Simulation summary

## amorphous InGaZnO4, O atom (neighbours Ga at 1.89 Å (which has 4 O), Zn at 1.99 Å (4 O), Zn at 2.12 Å (4 O), In at 2.25 Å (4 O); 5.79 Å from the defect) at an O vacancy holding one H (charge 0; as H on metal; the missing O was bonded to 2 In and 1 Ga; nearest metals Ga at 2.1 Å, Ga at 2.3 Å, In at 2.5 Å, In at 2.7 Å and In at 3.4 Å)
HSE06 on r²SCAN geometries results
remark: a learned potential made the glass; it may ionize in a larger cell; this form is never the stable one in HSE06
net s spin on the atom (in its PAW sphere): 0.018 electrons
net p spin on the atom (in its PAW sphere): 0.056 electrons

## amorphous oxide of In and Zn in the atomic ratio 1:2, Zn atom (neighbours O at 1.86 and 1.89 Å; nearest metal In at 3.01 Å; 1.89 Å from the defect) at an O vacancy (charge +1; the missing O was bonded to 1 In and 3 Zn; nearest metals Zn at 1.9 Å, Zn at 2.5 Å, In at 2.5 Å, Zn at 2.7 Å and Zn at 3.0 Å)
LAK on r²SCAN geometries results
remark: a learned potential made the glass; this form is never the stable one in HSE06
net s spin on the atom (in its PAW sphere): 0.058 electrons
net p spin on the atom (in its PAW sphere): 0.052 electrons
net d spin on the atom (in its PAW sphere): 0.009 electrons

## amorphous Ga2O3, Ga atom (neighbours O at 1.80, 1.86 and 1.89 Å; nearest metal Ga at 2.95 Å; 1.78 Å from the defect) with the most spin in its sphere at an O vacancy (charge +1; the missing O was bonded to 3 Ga; nearest metals Ga at 1.8 Å, Ga at 1.8 Å, Ga at 2.8 Å, Ga at 3.1 Å and Ga at 3.6 Å)
LAK on r²SCAN geometries results
remark: a learned potential made the glass; this form is never the stable one in HSE06
net s spin on the atom (in its PAW sphere): 0.096 electrons
net p spin on the atom (in its PAW sphere): 0.101 electrons
net d spin on the atom (in its PAW sphere): 0.006 electrons

## amorphous In-Ga-Zn oxide (In:Ga:Zn = 1:3:6), Zn atom (neighbours O at 1.93, 2.07 and 2.17 Å; H at 1.59 Å; nearest metal Ga at 2.72 Å; 1.59 Å from the defect) at an O vacancy holding one H (charge 0; as H on metal; the missing O was bonded to 1 Ga and 2 Zn; nearest metals Ga at 1.7 Å, Zn at 1.8 Å, Zn at 2.2 Å, Zn at 2.6 Å and Ga at 3.2 Å)
r2SCAN results
remark: a learned potential made the glass; this form is never the stable one in HSE06
net s spin on the atom (in its PAW sphere): -0.006 electrons
net p spin on the atom (in its PAW sphere): 0.017 electrons
net d spin on the atom (in its PAW sphere): 0.030 electrons